{"compound": "amorphous indium gallium zinc oxide with an atomic ratio of In:Ga:Zn = 1:4:1", "system": "Ga atom (with a share of the trapped electrons; neighbours O at 1.86, 1.87 and 2.03 Å; nearest metal Ga at 2.60 Å; 2.44 Å from the defect) at interstitial H (charge -1; as a hydroxyl; nearest metals Ga at 2.4 Å, Ga at 2.4 Å, Ga at 2.5 Å, In at 2.6 Å and Ga at 2.8 Å)", "method": "HSE06 ΔSCF on r²SCAN geometries", "remark": "not checked against measurements; a learned potential made the glass; metals trap two of the electrons, and in HSE06 such forms are almost never as stable as charge +1; includes a lasting rearrangement of the glass; without the cell's charged background, about 0.2 eV higher per unit of positive charge", "core-level Ga 2p binding-energy shift (relative to its element's mean in the defect-free film) [eV]": -0.55}